First-principles data

formula  symmetry  theory  orientationally averaged effective hole mass (harmonic average) [m_e]
Mg2Sb2O7  C2/m  r²SCAN  4.218